Compound & System & Theory & Remark & Result \\
\hline
Mo(110) under a methylated silica monolayer that faces it with 4 methyl groups per Si8O12 cell & representing a low-k dielectric & RPBE+D4 & not checked against measurements; an idealized interface; its dispersion energy is unsure & thermodynamic work of adhesion 0.22 J/m^2 \\
coincidence interface of C54 TiSi2(001) with Ta-terminated WC-type TaN(0001) & supercell of 7:19 surface unit cells, 4.2° in-plane rotation, -1.2% and -1.8% strain applied to TaN, indexed with a < b < c & RPBE & the same calculation in r2SCAN missed its lab check; an idealized interface & thermodynamic work of adhesion 3.66 J/m^2 \\
bcc Mo/B20 CoSi interface with Mo(110) ∥ CoSi(001) as the contact planes & written bottom/top, 8:3 surface unit cells matched, mismatch strain up to 2.2%, each crystal twisted by 10° from the previous one (close-packed rows) & RPBE & the same calculation in r2SCAN missed its lab check; an idealized interface & adhesion work of CoSi atop Mo 3.22 J/m^2 \\
(0001) hcp Ti/(110) bcc Mo heterojunction & the lowest in energy of 3 small samples, listed from the bottom up, matched at 14:15 surface cells, strained by up to 0.7%, close-packed rows parallel, with about 25% of the atoms exchanged at random between the two interfacial planes & RPBE & the same calculation in r2SCAN missed its lab check; the mixing is imposed, and needn't be stable & interfacial work of adhesion between the Ti underlayer and the Mo overlayer, with the demixing contribution included 4.57 J/m^2 \\
rock-salt TiN(001) / bcc W(110) junction & written bottom/top, 12:15 surface unit cells matched, mismatch strain up to 1.7%, each crystal twisted by 8° from the previous one (close-packed rows) & RPBE & the same calculation in r2SCAN missed its lab check; an idealized interface & work of adhesion of W on TiN 1.80 J/m^2 \\
the bcc W(110) / C11b MoSi2(110) junction & listed from the bottom up, matched at 10:4 surface cells, strained by up to 0.6%, each crystal's close-packed rows turned from the last one's by 4° & RPBE & the same calculation in r2SCAN missed its lab check; an idealized interface & adhesion work of MoSi$_2$ atop W 3.95 J/m^2 \\
the bcc Mo(110) / Nb-terminated A15 Nb3Al(001) junction & listed from the bottom up, matched at 12:3 surface cells, strained by up to 2.6%, close-packed rows parallel & r²SCAN & this method missed its lab check; an idealized interface & adhesion work of Nb$_3$Al atop Mo 4.86 J/m^2 \\
the hcp Ru(0001) / Pd3Si-terminated Fe2P-type Pd2Si(0001) junction & listed from the bottom up, matched at 16:3 surface cells, strained by up to 1.8%, each crystal's close-packed rows turned from the last one's by 21° & GGA-PBEsol & the same calculation in r2SCAN missed its lab check; an idealized interface & adhesion work of Pd$_2$Si atop Ru 3.58 J/m^2 \\